r2SCAN meta-GGA gives an O atom (bonded to 2 Ga and 1 Zn; 3.73 Å from the defect) at an O vacancy holding one H (charge -1; as H on metal; the missing O was bonded to 1 Ga and 3 Zn; nearest metals Ga at 1.7 Å, Zn at 1.9 Å, Zn at 2.1 Å, Zn at 2.3 Å and Ga at 3.5 Å) in amorphous gallium zinc oxide with an atomic Ga:Zn ratio of 1:2 (remark: not checked against measurements; a learned potential made the glass; metals trap two of the electrons, and in HSE06 such forms are almost never as stable as charge +1; without the cell's charged background, about 0.2 eV higher per unit of positive charge; with the core hole its sign may differ) an initial-state O 1s binding-energy shift (relative to its element's mean in the defect-free film) of 0.33 eV and an initial-state O 1s binding-energy shift (relative to the same atom without the defect) of -0.20 eV. r2SCAN meta-GGA gives an O atom (bonded to 1 In and 2 Ga; 2.94 Å from the defect) (the lower in shift of 2 such) at interstitial H (charge -1; as H on metal; nearest metals Ga at 1.8 Å, In at 1.9 Å, Ga at 3.1 Å, Ga at 3.3 Å and Ga at 3.3 Å) in amorphous In-Ga-Zn-O (In:Ga:Zn = 1:3:2) (remark: not checked against measurements; a learned potential made the glass; usually not the lowest form at this charge; includes a lasting rearrangement of the glass; without the cell's charged background, about 0.2 eV higher per unit of positive charge; with the core hole its sign may differ) an initial-state O 1s binding-energy shift (relative to its element's mean in the defect-free film) of 0.09 eV and an initial-state O 1s binding-energy shift (relative to the same atom without the defect) of 0.04 eV. r2SCAN meta-GGA predicts that an O atom (bonded to 2 In and 2 Ga; 3.23 Å from the defect) at an O vacancy with one H 2.9 Å away (charge -1; as H on metal; the missing O was bonded to 1 In, 1 Ga and 2 Zn; the metals nearest to the vacant site are Ga at 1.7 Å, In at 1.9 Å, Zn at 2.2 Å, Zn at 2.3 Å and In at 3.6 Å) in amorphous In-Ga-Zn-O (In:Ga:Zn = 3:2:1) (remark: not checked against measurements; a learned potential made the glass; it may ionize in a larger cell; metals trap two of the electrons, and in HSE06 such forms are almost never as stable as charge +1; without the cell's charged background, about 0.2 eV higher per unit of positive charge; with the core hole its sign may differ) has an initial-state O 1s binding-energy shift (relative to its element's mean in the defect-free film) of 1.12 eV and an initial-state O 1s binding-energy shift (relative to the same atom without the defect) of -0.23 eV. r2SCAN meta-GGA predicts that an O atom (bonded to 4 In; 2.80 Å from the defect) at an O vacancy holding two H (charge 0; as two H on metals; the missing O was bonded to 4 In; nearest metals In at 2.2 Å, In at 2.2 Å, In at 2.2 Å, In at 2.4 Å and In at 3.7 Å) in amorphous indium gallium oxide with an atomic In:Ga ratio of 3:1 (remark: not checked against measurements; a learned potential made the glass; with the core hole its sign may differ) has an initial-state O 1s binding-energy shift (relative to its element's mean in the defect-free film) of 0.42 eV and an initial-state O 1s binding-energy shift (relative to the same atom without the defect) of 0.13 eV. r2SCAN meta-GGA predicts that an O atom (bonded to 1 Ga and 2 Zn; 3.82 Å from the defect) at an O vacancy (charge +2; the missing O was bonded to 2 Ga and 1 Zn; nearest metals Ga at 2.0 Å, Ga at 2.1 Å, Zn at 2.5 Å, Ga at 3.3 Å and Ga at 3.4 Å) in amorphous Ga-Zn oxide (Ga:Zn = 1:1) (remark: not checked against measurements; a learned potential made the glass; without the cell's charged background, about 0.2 eV higher per unit of positive charge; with the core hole its sign may differ) has an initial-state O 1s binding-energy shift (relative to its element's mean in the defect-free film) of -0.51 eV and an initial-state O 1s binding-energy shift (relative to the same atom without the defect) of 0.00 eV. r2SCAN meta-GGA gives an O atom (bonded to 2 In and 2 Zn; to 3 In and 2 Zn without the defect; 3.51 Å from the defect) at an O vacancy (charge +2; the missing O was bonded to 2 In and 2 Zn; nearest metals In at 2.4 Å, In at 2.4 Å, Zn at 2.5 Å, Zn at 2.5 Å and Zn at 2.8 Å) in amorphous indium zinc oxide with an atomic In:Zn ratio of 1:2 (remark: not checked against measurements; a learned potential made the glass; includes a lasting rearrangement of the glass; without the cell's charged background, about 0.2 eV higher per unit of positive charge; with the core hole its sign may differ) an initial-state O 1s binding-energy shift (relative to its element's mean in the defect-free film) of -0.35 eV and an initial-state O 1s binding-energy shift (relative to the same atom without the defect) of -0.38 eV. r2SCAN meta-GGA predicts that an O atom (bonded to 3 In and 1 Zn; 2.37 Å from the defect) at an O vacancy with one H 4.6 Å away (charge -1; as H on metal; the missing O was bonded to 3 In and 1 Zn; the metals nearest to the vacant site are In at 1.7 Å, In at 2.3 Å, In at 2.5 Å, In at 2.5 Å and Zn at 3.5 Å) in amorphous In-Zn oxide (In:Zn = 1:1) (remark: not checked against measurements; a learned potential made the glass; it may ionize in a larger cell; metals trap two of the electrons, and in HSE06 such forms are almost never as stable as charge +1; without the cell's charged background, about 0.2 eV higher per unit of positive charge; with the core hole its sign may differ) has an initial-state O 1s binding-energy shift (relative to its element's mean in the defect-free film) of -0.08 eV and an initial-state O 1s binding-energy shift (relative to the same atom without the defect) of -0.01 eV. r2SCAN meta-GGA gives an O atom (bonded to 2 In and 1 Ga; 2.82 Å from the defect) at an O vacancy (charge 0; the missing O was bonded to 1 In and 2 Ga; nearest metals In at 1.7 Å, Ga at 1.8 Å, Ga at 2.8 Å, Ga at 3.1 Å and In at 3.3 Å) in amorphous In-Ga oxide (In:Ga = 1:2) (remark: not checked against measurements; a learned potential made the glass; includes a lasting rearrangement of the glass; with the core hole its sign may differ) an initial-state O 1s binding-energy shift (relative to its element's mean in the defect-free film) of -0.01 eV and an initial-state O 1s binding-energy shift (relative to the same atom without the defect) of 0.25 eV. r2SCAN meta-GGA gives an O atom (bonded to 2 Ga and 1 Zn; 3.08 Å from the defect) at an O vacancy (charge +2; the missing O was bonded to 2 Ga and 1 Zn; nearest metals Zn at 2.2 Å, Ga at 2.7 Å, Ga at 3.3 Å, Ga at 3.5 Å and Zn at 3.5 Å) in amorphous gallium zinc oxide with an atomic Ga:Zn ratio of 2:1 (remark: not checked against measurements; a learned potential made the glass; without the cell's charged background, about 0.2 eV higher per unit of positive charge; with the core hole its sign may differ) an initial-state O 1s binding-energy shift (relative to its element's mean in the defect-free film) of 0.32 eV and an initial-state O 1s binding-energy shift (relative to the same atom without the defect) of 0.20 eV. r2SCAN meta-GGA gives an O atom (bonded to 3 In; 2.87 Å from the defect) at an O vacancy holding one H (charge +1; as H on metal; the missing O was bonded to 2 In and 2 Zn; nearest metals In at 1.9 Å, Zn at 2.0 Å, Zn at 2.4 Å, In at 2.6 Å and Ga at 3.5 Å) in amorphous In-Ga-Zn-O (In:Ga:Zn = 5:1:3) (remark: not checked against measurements; a learned potential made the glass; without the cell's charged background, about 0.2 eV higher per unit of positive charge; with the core hole its sign may differ) an initial-state O 1s binding-energy shift (relative to its element's mean in the defect-free film) of -0.29 eV and an initial-state O 1s binding-energy shift (relative to the same atom without the defect) of 0.06 eV. r2SCAN meta-GGA predicts that an O atom (bonded to 2 In and 2 Zn; 3.52 Å from the defect) at interstitial H (charge +1; as a hydroxyl; nearest metals Ga at 2.6 Å, Ga at 2.6 Å, In at 2.7 Å, Zn at 2.8 Å and Ga at 2.8 Å) in amorphous In-Ga-Zn-O (In:Ga:Zn = 2:3:1) (remark: not checked against measurements; a learned potential made the glass; includes a lasting rearrangement of the glass; without the cell's charged background, about 0.2 eV higher per unit of positive charge; with the core hole its sign may differ) has an initial-state O 1s binding-energy shift (relative to its element's mean in the defect-free film) of -0.27 eV and an initial-state O 1s binding-energy shift (relative to the same atom without the defect) of 0.09 eV. r2SCAN meta-GGA gives an O atom (bonded to 3 Ga; 2.91 Å from the defect) at an O vacancy (charge +2; the missing O was bonded to 3 Ga; nearest metals Ga at 2.2 Å, Ga at 2.3 Å, Ga at 2.4 Å, Ga at 2.9 Å and Ga at 3.3 Å) in amorphous Ga-Zn oxide (Ga:Zn = 5:1) (remark: not checked against measurements; a learned potential made the glass; without the cell's charged background, about 0.2 eV higher per unit of positive charge; with the core hole its sign may differ) an initial-state O 1s binding-energy shift (relative to its element's mean in the defect-free film) of 0.93 eV and an initial-state O 1s binding-energy shift (relative to the same atom without the defect) of 0.42 eV. r2SCAN meta-GGA predicts that an O atom (bonded to 2 In, 1 Ga and 1 Zn; 3.84 Å from the defect) at an O vacancy holding one H (charge -1; as H on metal; the missing O was bonded to 1 In, 1 Ga and 2 Zn; nearest metals Zn at 1.3 Å, Ga at 1.9 Å, Zn at 1.9 Å, In at 2.6 Å and Ga at 3.2 Å) in amorphous InGaZnO4 generated with a cooling rate of 3 K/ps (remark: not checked against measurements; a learned potential made the glass; it may ionize in a larger cell; metals trap two of the electrons, and in HSE06 such forms are almost never as stable as charge +1; without the cell's charged background, about 0.2 eV higher per unit of positive charge; with the core hole its sign may differ) has an initial-state O 1s binding-energy shift (relative to its element's mean in the defect-free film) of 0.52 eV and an initial-state O 1s binding-energy shift (relative to the same atom without the defect) of 0.16 eV. r2SCAN meta-GGA gives an O atom (bonded to 1 Ga and 3 Zn; 3.32 Å from the defect) at an O vacancy (charge +2; the missing O was bonded to 1 Ga and 2 Zn; nearest metals Zn at 2.0 Å, Zn at 2.7 Å, Ga at 2.7 Å, Zn at 2.8 Å and Zn at 3.0 Å) in amorphous gallium zinc oxide with an atomic Ga:Zn ratio of 1:5 (remark: not checked against measurements; a learned potential made the glass; includes a lasting rearrangement of the glass; without the cell's charged background, about 0.2 eV higher per unit of positive charge; with the core hole its sign may differ) an initial-state O 1s binding-energy shift (relative to its element's mean in the defect-free film) of 0.32 eV and an initial-state O 1s binding-energy shift (relative to the same atom without the defect) of 0.44 eV. r2SCAN meta-GGA predicts that an O atom (bonded to 1 In, 1 Ga and 1 Zn; 2.89 Å from the defect) at an O vacancy holding one H (charge -1; as H on metal; the missing O was bonded to 2 Ga and 1 Zn; nearest metals Ga at 1.4 Å, Ga at 2.1 Å, Zn at 2.6 Å, Ga at 2.9 Å and Ga at 3.1 Å) in amorphous In-Ga-Zn-O (In:Ga:Zn = 1:2:1) (remark: not checked against measurements; a learned potential made the glass; it may ionize in a larger cell; metals trap two of the electrons, and in HSE06 such forms are almost never as stable as charge +1; without the cell's charged background, about 0.2 eV higher per unit of positive charge; with the core hole its sign may differ) has an initial-state O 1s binding-energy shift (relative to its element's mean in the defect-free film) of -0.34 eV and an initial-state O 1s binding-energy shift (relative to the same atom without the defect) of -0.01 eV. r2SCAN meta-GGA gives an O atom (of a hydroxyl; neighbours In at 2.17 Å (which has 6 O), In at 2.23 Å (5 O); H at 0.986 Å; 0.99 Å from the defect) at interstitial H (charge -1; as a hydroxyl; nearest metals In at 2.7 Å, In at 2.7 Å, In at 2.7 Å, In at 2.8 Å and Ga at 3.1 Å) in amorphous In-Ga-Zn-O (In:Ga:Zn = 3:1:1) (remark: not checked against measurements; a learned potential made the glass; metals trap two of the electrons, and in HSE06 such forms are almost never as stable as charge +1; includes a lasting rearrangement of the glass; without the cell's charged background, about 0.2 eV higher per unit of positive charge; with the core hole its sign may differ) an initial-state O 1s binding-energy shift (relative to its element's mean in the defect-free film) of 0.24 eV and an initial-state O 1s binding-energy shift (relative to the same atom without the defect) of 0.99 eV.